TlSbF4 (space group P2_1/m)
functional: HSE06, of the electrons alone, at long wavelengths
birefringence: 0.058
refractive index: 1.611

AgSb2Se3Cl (space group P2_1/m)
functional: r2SCAN, of the electrons alone, at long wavelengths
birefringence: 0.971
refractive index: 3.834

ZrBr2 (space group C2/m)
functional: r2SCAN, of the electrons alone, at long wavelengths
birefringence: 2.518
refractive index: 3.251

NaTaB2O6 (space group Cm)
functional: HSE06, of the electrons alone, at long wavelengths
birefringence: 0.133
refractive index: 1.678

magnesium chlorite (Mg(ClO2)2) (space group C2/m)
functional: r2SCAN, of the electrons alone
birefringence: 0.345
refractive index: 1.681

CsBiBr4 (space group P4/nbm)
functional: r2SCAN, of the electrons alone
birefringence: 0.462
refractive index: 2.220

KCu3S2 (space group C2/m)
functional: r2SCAN, of the electrons alone, at long wavelengths
birefringence: 0.489

lithium zinc phosphide (LiZnP) (space group F-43m)
functional: r2SCAN, of the electrons alone, at long wavelengths
birefringence: 0.000

orthorhombic thallium monoiodide
functional: r2SCAN, of the electrons alone
birefringence: 0.116
refractive index: 2.527
experiment: refractive index = 2.78 (at 589 nm, 298 K)

NaAlGeSe4 (space group I222)
functional: r2SCAN, of the electrons alone, at long wavelengths
birefringence: 0.358
refractive index: 2.275

potassium lutetium tetrafluoride (KLuF4) (space group Cmcm)
functional: r2SCAN, of the electrons alone, at long wavelengths
birefringence: 0.001
refractive index: 1.396

tellurium(IV) oxide (TeO2) (space group P2_12_12_1)
functional: r2SCAN, of the electrons alone, at long wavelengths
birefringence: 0.117
refractive index: 2.188
experiment: TeO2 (phase not stated): refractive index = 2.35 (visible); TeO2 (tellurite, Pbca): size of the birefringence = 0.35 (single crystal, at 671 nm)

Na7P5O16 (space group P1)
functional: r2SCAN, of the electrons alone, at long wavelengths
birefringence: 0.024
refractive index: 1.473

Sr3SnI8 (space group R-3m)
functional: r2SCAN, of the electrons alone
birefringence: 0.188
refractive index: 1.993

tribarium tungstate (Ba3WO6) (space group P2_1/c)
functional: HSE06, of the electrons alone, at long wavelengths
birefringence: 0.022
refractive index: 1.989

CsBi2CuS4 (space group Cmc2_1)
functional: r2SCAN, of the electrons alone, at long wavelengths
birefringence: 0.334
refractive index: 3.279